First-principles data

Cr2Zn [I4/mmm] | r2SCAN (remark: not the ground state; doubtful) | lowest Γ-point phonon frequency excluding acoustic modes (imaginary reported as negative): 109.6 1/cm
CdMgSSe [P3m1] | HISS | volume per atom: 25.5 Å³/atom
RbTaSe2 [P-6m2, #187] | r2SCANh | theoretical Eg: 1.11 eV
PtCuZn [I4mm, #107] | PET-OMat-S (machine-learned potential) | bulk modulus: 156 GPa
FeCd2Ag [P4/mmm], +3% biaxial strain in the (001) plane, other dimensions held | r2SCAN | electronic DOS in a window of about ±0.2 eV centered on the Fermi energy: 0.492 states/eV per atom | Fermi-surface average of vF: 6.183 10⁵ m/s | spin polarization near EF: -41.18 % | highest spin moment of any atom: 3.116 Bohr magnetons | elastic strain energy: 16.66 meV/atom | mean biaxial stress (tension positive): 5.019 GPa
ZrTiAu [I4mm, #107] | EAM (force field) (remark: doubtful: it relaxed to a cell whose proportions differ from the given one's by over 8%) | volume per atom: 20.1 Å³/atom
YZn3Co2 [Cmmm] | PBEsol | volume per atom: 14.7 Å³/atom
Au3Tl2InO6 [C2/m, #12] | r2SCAN | volume per atom: 15.8 Å³/atom
Ba2ScVO6 [Fm-3m, #225] | HSE06 | volume per atom: 12.9 Å³/atom
Mg3AlB8 [P6/mmm] | PBEsol | bulk modulus: 164 GPa
Sn2Se [P6_3/mmc, #194] | optB88-vdW | volume per atom: 29.0 Å³/atom
La2RuCuC [P4/mmm] | r2SCAN | volumetric mass density: 6.948 g/cm^3 | average distance from each atom to its closest neighbor: 2.490 Å | lattice parameter along the a axis: 5.293 Å | c lattice constant: 3.877 Å | mean distance d_avg of the 2 nearest atoms from the Ru site: 1.938 Å